an isolated pair of neutral Sr and Mo atoms, lowest electronic state found, relative to the separate atoms; scalar-relativistic r2SCAN (remark: not checked against measurements); interaction energy (2.4 Å apart): 0.558 eV; interaction energy (2.6 Å apart): 0.224 eV; interaction energy (2.8 Å apart): -0.104 eV; interaction energy (3 Å apart): -0.407 eV
free pair of neutral krypton and palladium atoms, pair energy minus the sum of the isolated-atom energies, lowest state found; scalar-relativistic ωB97M-V (remark: not checked against measurements); interaction energy (0.3 Å apart): 10031.7 eV; interaction energy (0.35 Å apart): 6769.2 eV; interaction energy (0.4 Å apart): 4805.0 eV; interaction energy (0.45 Å apart): 3397.4 eV; interaction energy (0.5 Å apart): 2430.3 eV; interaction energy (0.6 Å apart): 1351.8 eV
free pair of neutral calcium and germanium atoms, pair energy minus the sum of the isolated-atom energies, lowest state found; scalar-relativistic CCSD(T) (remark: not checked against measurements); interaction energy (1.8 Å apart): 5.129 eV; interaction energy (2 Å apart): 2.616 eV; interaction energy (2.2 Å apart): 0.631 eV; interaction energy (2.4 Å apart): -0.516 eV
free pair of neutral rubidium and iridium atoms, pair energy minus the sum of the isolated-atom energies, lowest state found; scalar-relativistic r2SCAN (remark: not checked against measurements; lacks spin-orbit coupling, which matters here); interaction energy (1.8 Å apart): 3.795 eV; interaction energy (2 Å apart): 0.706 eV; interaction energy (2.2 Å apart): -0.858 eV; interaction energy (2.4 Å apart): -1.560 eV
an isolated pair of neutral Ti and As atoms, lowest electronic state found, relative to the separate atoms; scalar-relativistic Hartree-Fock (remark: not checked against measurements); interaction energy (0.25 Å apart): 7877.4 eV; interaction energy (0.3 Å apart): 5122.5 eV; interaction energy (0.35 Å apart): 3527.6 eV; interaction energy (0.4 Å apart): 2518.5 eV; interaction energy (0.45 Å apart): 1756.7 eV; interaction energy (0.5 Å apart): 1253.1 eV
free pair of neutral rhodium and lutetium atoms, pair energy minus the sum of the isolated-atom energies, lowest state found; scalar-relativistic LDA (remark: not checked against measurements); interaction energy (0.8 Å apart): 602.5 eV; interaction energy (0.9 Å apart): 349.8 eV; interaction energy (1 Å apart): 205.3 eV; interaction energy (1.1 Å apart): 121.3 eV; interaction energy (1.2 Å apart): 71.13 eV; interaction energy (1.3 Å apart): 40.39 eV
free pair of neutral palladium and cesium atoms, pair energy minus the sum of the isolated-atom energies, lowest state found; scalar-relativistic r2SCAN (remark: not checked against measurements); interaction energy (1.4 Å apart): 43.69 eV; interaction energy (1.5 Å apart): 27.24 eV; interaction energy (1.6 Å apart): 16.56 eV; interaction energy (1.8 Å apart): 5.073 eV; interaction energy (2 Å apart): 0.393 eV; interaction energy (2.2 Å apart): -1.333 eV
free pair of neutral oxygen and iodine atoms, pair energy minus the sum of the isolated-atom energies, lowest state found; scalar-relativistic PBE0 (remark: not checked against measurements); interaction energy (0.5 Å apart): 854.3 eV; interaction energy (0.6 Å apart): 483.4 eV; interaction energy (0.7 Å apart): 291.0 eV; interaction energy (0.8 Å apart): 183.1 eV; interaction energy (0.9 Å apart): 116.1 eV; interaction energy (1 Å apart): 70.36 eV
free pair of neutral phosphorus and niobium atoms, pair energy minus the sum of the isolated-atom energies, lowest state found; scalar-relativistic r2SCAN (remark: not checked against measurements); interaction energy (1.1 Å apart): 70.04 eV; interaction energy (1.2 Å apart): 44.17 eV; interaction energy (1.3 Å apart): 27.42 eV; interaction energy (1.4 Å apart): 16.58 eV; interaction energy (1.5 Å apart): 9.391 eV; interaction energy (1.6 Å apart): 4.137 eV
an isolated pair of neutral Ni and Lu atoms, lowest electronic state found, relative to the separate atoms; scalar-relativistic PBE0 (remark: not checked against measurements); interaction energy (1.3 Å apart): 25.97 eV; interaction energy (1.4 Å apart): 14.48 eV; interaction energy (1.5 Å apart): 7.541 eV; interaction energy (1.6 Å apart): 3.392 eV; interaction energy (1.8 Å apart): -0.533 eV; interaction energy (2 Å apart): -1.820 eV
free pair of neutral helium and tungsten atoms, pair energy minus the sum of the isolated-atom energies, lowest state found; scalar-relativistic LDA (remark: not checked against measurements); interaction energy (0.1 Å apart): 9149.1 eV; interaction energy (0.125 Å apart): 6257.3 eV; interaction energy (0.15 Å apart): 4475.6 eV; interaction energy (0.2 Å apart): 2482.6 eV; interaction energy (0.25 Å apart): 1504.3 eV; interaction energy (0.3 Å apart): 980.4 eV
free pair of neutral potassium and zinc atoms, pair energy minus the sum of the isolated-atom energies, lowest state found; scalar-relativistic MP2 (remark: not checked against measurements); interaction energy (1.1 Å apart): 57.82 eV; interaction energy (1.2 Å apart): 39.16 eV; interaction energy (1.3 Å apart): 26.93 eV; interaction energy (1.4 Å apart): 18.95 eV; interaction energy (1.5 Å apart): 13.70 eV; interaction energy (1.6 Å apart): 10.18 eV
an isolated pair of neutral Os and Pb atoms, lowest electronic state found, relative to the separate atoms; scalar-relativistic Hartree-Fock (remark: not checked against measurements; lacks spin-orbit coupling, which matters here); interaction energy (2 Å apart): 5.315 eV; interaction energy (2.2 Å apart): 1.454 eV; interaction energy (2.4 Å apart): -0.130 eV
free pair of neutral sodium and arsenic atoms, pair energy minus the sum of the isolated-atom energies, lowest state found; scalar-relativistic CCSD(T) (remark: not checked against measurements); interaction energy (1.1 Å apart): 38.12 eV; interaction energy (1.2 Å apart): 25.75 eV; interaction energy (1.3 Å apart): 17.92 eV; interaction energy (1.4 Å apart): 12.75 eV; interaction energy (1.5 Å apart): 9.211 eV; interaction energy (1.6 Å apart): 6.719 eV
free pair of neutral beryllium and selenium atoms, pair energy minus the sum of the isolated-atom energies, lowest state found; scalar-relativistic PBE0 (remark: not checked against measurements); interaction energy (0.1 Å apart): 9496.0 eV; interaction energy (0.125 Å apart): 6585.1 eV; interaction energy (0.15 Å apart): 4762.0 eV; interaction energy (0.2 Å apart): 2711.4 eV; interaction energy (0.25 Å apart): 1693.3 eV; interaction energy (0.3 Å apart): 1141.3 eV
free pair of neutral magnesium and platinum atoms, pair energy minus the sum of the isolated-atom energies, lowest state found; scalar-relativistic ωB97M-V (remark: not checked against measurements); interaction energy (0.25 Å apart): 8847.0 eV; interaction energy (0.3 Å apart): 5655.0 eV; interaction energy (0.35 Å apart): 3800.5 eV; interaction energy (0.4 Å apart): 2655.3 eV; interaction energy (0.45 Å apart): 1898.0 eV; interaction energy (0.5 Å apart): 1377.8 eV
free pair of neutral cesium and tantalum atoms, pair energy minus the sum of the isolated-atom energies, lowest state found; scalar-relativistic CCSD(T) (remark: not checked against measurements; lacks spin-orbit coupling, which matters here); interaction energy (2.4 Å apart): 1.039 eV; interaction energy (2.6 Å apart): 0.156 eV; interaction energy (2.8 Å apart): -0.318 eV
an isolated pair of neutral S and Nb atoms, lowest electronic state found, relative to the separate atoms; scalar-relativistic MP2 (remark: not checked against measurements); interaction energy (0.2 Å apart): 11828.2 eV; interaction energy (0.3 Å apart): 4741.1 eV; interaction energy (0.35 Å apart): 3296.2 eV; interaction energy (0.4 Å apart): 2367.2 eV; interaction energy (0.45 Å apart): 1688.4 eV; interaction energy (0.5 Å apart): 1227.9 eV
an isolated pair of neutral Rb and Tc atoms, lowest electronic state found, relative to the separate atoms; scalar-relativistic ωB97M-V (remark: not checked against measurements; the basis may hold a barely bound electron too tightly); interaction energy (0.35 Å apart): 6556.0 eV
free pair of neutral sulfur and rhenium atoms, pair energy minus the sum of the isolated-atom energies, lowest state found; scalar-relativistic LDA (remark: not checked against measurements); interaction energy (0.25 Å apart): 11029.9 eV; interaction energy (0.3 Å apart): 7025.5 eV; interaction energy (0.35 Å apart): 4698.9 eV; interaction energy (0.4 Å apart): 3254.1 eV; interaction energy (0.45 Å apart): 2295.6 eV; interaction energy (0.5 Å apart): 1647.1 eV
free pair of neutral nickel and technetium atoms, pair energy minus the sum of the isolated-atom energies, lowest state found; scalar-relativistic MP2 (remark: not checked against measurements; less sure, as one determinant describes the pair poorly); interaction energy (0.8 Å apart): 308.3 eV; interaction energy (0.9 Å apart): 181.0 eV; interaction energy (1 Å apart): 108.1 eV; interaction energy (1.1 Å apart): 64.05 eV; interaction energy (1.2 Å apart): 37.00 eV; interaction energy (1.8 Å apart): -1.672 eV
free pair of neutral yttrium and molybdenum atoms, pair energy minus the sum of the isolated-atom energies, lowest state found; scalar-relativistic PBE0 (remark: not checked against measurements); interaction energy (0.3 Å apart): 9979.4 eV; interaction energy (0.35 Å apart): 6717.2 eV; interaction energy (0.4 Å apart): 4773.3 eV; interaction energy (0.45 Å apart): 3389.1 eV; interaction energy (0.5 Å apart): 2421.1 eV; interaction energy (0.6 Å apart): 1340.2 eV
free pair of neutral helium and krypton atoms, pair energy minus the sum of the isolated-atom energies, lowest state found; scalar-relativistic MP2 (remark: the same calculation in r2SCAN missed its lab check on noble gases' repulsion below 80 eV); interaction energy (2.4 Å apart): 0.207 eV; interaction energy (2.6 Å apart): 0.089 eV; interaction energy (2.8 Å apart): 0.035 eV; interaction energy (3 Å apart): 0.011 eV
free pair of neutral fluorine and sodium atoms, pair energy minus the sum of the isolated-atom energies, lowest state found; scalar-relativistic PBE0 (remark: not checked against measurements); interaction energy (1.4 Å apart): -0.459 eV; interaction energy (1.5 Å apart): -2.431 eV